First-principles data

rev-vdW-DF2 gives the reaction Al(CH3)2Cl* → Al(CH3)2* + Cl* on Al-terminated γ-TiAl(110) precovered with 8.8 CH3 per nm² (1.37 nm² cell) (remark: the layer has a lower arrangement that the search missed; the barrier may be too high, as the path starts above the reactants' lowest state; the saddle has no imaginary mode on a rigid slab; the surface itself rearranges; counts from the reactant's rearranged layer; the top may be too high, as its layer is in a higher form than the reactant's; the search may have missed a lower arrangement of the layer; may include a further rebuilding of the surface; the layer is metastable) a Al-Cl distance in the transition state (breaking bond) of 2.81 Å, a net Bader charge on the adsorbate in the transition state of -0.74 e and a zero-point correction to the forward barrier of -0.02 eV.
rev-vdW-DF2 predicts that the reaction Al(CH3)2Cl* → Al(CH3)2* + Cl* on Al-terminated θ-CuAl2(001) precovered with 2.2 dmap per nm² (1.83 nm² cell, dmap: 1-dimethylamino-2-propoxide) (remark: the surface itself rearranges; getting through the layer probably has a higher barrier) has a Al-Cl distance in the transition state (breaking bond) of 2.94 Å, a magnitude of the transition state's imaginary frequency (rigid slab) of 70 cm-1 and a zero-point correction to the forward barrier of -0.02 eV.
rev-vdW-DF2 predicts that Cl loss from Al(CH₃)₂Cl* to give Al(CH₃)₂* and Cl* on the Al-terminated (110) facet of Al₃Ta already carrying 5.7 I adatoms per nm² (A = 1.4 nm²) (remark: the layer rearranges into a higher form than its reference, and a lower one may exist) has a Al-Cl distance in the transition state (breaking bond) of 3.03 Å, a magnitude of the transition state's imaginary frequency (rigid slab) of 55 cm-1, a net Bader charge on the adsorbate in the transition state of -0.09 e and a zero-point correction to the forward barrier of 0.00 eV.
rev-vdW-DF2 gives Al(CH₃)₂Cl* → Al(CH₃)₂* + Cl* on Br-precovered Al/Sc-terminated Al₃Sc(111) (7.7 Br/nm²) (A = 1.16 nm²) (remark: the saddle has no imaginary mode on a rigid slab; the saddle is mainly another motion than the bond's breaking) a Al-Cl distance in the transition state (breaking bond) of 3.20 Å, a net Bader charge on the adsorbate in the transition state of -0.03 e and a zero-point correction to the forward barrier of 0.02 eV.
rev-vdW-DF2 predicts that the reaction Al(CH₃)₂Cl* → Al(CH₃)₂* + Cl* on Al-terminated Al₃Ti(110) precovered with 3.6 N(CH₃)₂ per nm² (A = 1.4 nm²) (remark: the layer rearranges into a higher form than its reference, and a lower one may exist) has a Al-Cl distance in the transition state (breaking bond) of 2.87 Å, a magnitude of the transition state's imaginary frequency (rigid slab) of 65 cm-1, a net Bader charge on the adsorbate in the transition state of -0.22 e and a zero-point correction to the forward barrier of 0.02 eV.